Simulation summary

HSE predicts that a (110) slab of tavorite-type VPO4F (terminated by half a plane of V over O, from the bulk band edges) has an EA of 6.91 eV.
r2SCAN with HSE06 band edges predicts that H at an interstitial site in indium aluminum phosphide In3AlP4 (P-43m) (defect formation energy minimized over growth conditions) has a defect formation energy at the valence band maximum (q = +1) of 0.79 eV and a defect formation energy at the valence band maximum (q = -1) of 3.36 eV.
r²SCAN gives a Ga-on-Zn antisite defect next to a Zn vacancy in indium gallium zinc oxide InGaZnO4 (P2/m) (ordered alloy structure) (remark: the host may rearrange around Ga_Zn–v_Zn(+2); a lower state of Ga_Zn–v_Zn(+2) may be missing) a trap level Et − Ev (-1/+2) of -0.05 eV.
r2SCAN with HSE06 band edges gives Ni replacing Cu in BeCu2SiSe4 (I-42m) (remark: further charges may be stable) a number of unpaired electrons (q = 0) of 1 and a number of unpaired electrons (q = -1) of 0.00.